Computed values

Compound; Space group; Theory; Calculated minimum vertical gap between the valence and conduction bands [eV]
RbMnO2; Cmcm; HSE06; 4.14